Simulation summary

In₅BiS₂Te₇ (Cm)
functional: rVV10
E_f: -0.29 eV/atom

Al₅Cu₃IrRu (Cm)
functional: HSE06
E_f: -0.50 eV/atom

Pd₅Ir₃ (C2/c)
functional: vdW-DF2
E_f: 0.14 eV/atom

VBa₂O₃H (Immm)
functional: PBEsol
remark: doubtful: it relaxed to a cell whose proportions differ from the given one's by over 8%
E_f: -2.21 eV/atom

In₆NPAs₄ (Pm)
functional: MACE-MPA-0 (machine-learned potential)
E_f: -0.13 eV/atom

Al₆CuNiPt₂ (P3m1)
functional: HSE06
E_f: -0.80 eV/atom

Al₃Zn₃Ti₂ (Pmmm)
functional: LDA
remark: doubtful: it includes the strain energy of another functional's geometry
E_f: -0.39 eV/atom

Al₄AgPt₂Ru (Pmmm)
functional: MACE-MPA-0 (machine-learned potential)
E_f: -0.69 eV/atom

CuAsO₄ (C2/m)
functional: r2SCAN+D3(BJ)
E_f: -0.97 eV/atom

In₃Rh₄Sc (R3̄m)
functional: r2SCAN+SOC
E_f: -0.73 eV/atom

LaFBr2 (P63/mmc)
functional: PBEsol+D3(BJ)
remark: doubtful: it relaxed to a cell whose proportions differ from the given one's by over 8%
E_f: -3.20 eV/atom

Ag₃RuLa₄ (Pmm2)
functional: SevenNet-l3i5 (machine-learned potential)
E_f: -0.29 eV/atom

Cd₄CuIrBa₂ (Amm2)
functional: r2SCAN
E_f: -0.23 eV/atom

ZnCd₅STe₅ (P3m1)
functional: r2SCAN
E_f: -0.57 eV/atom

Zr₂Sn₂O (P4/mmm)
functional: BEEF-vdW
E_f: -0.79 eV/atom

SnPb₂S₂Te (P3̄m1)
functional: HSE06
remark: doubtful: it includes the strain energy of another functional's geometry
E_f: -0.42 eV/atom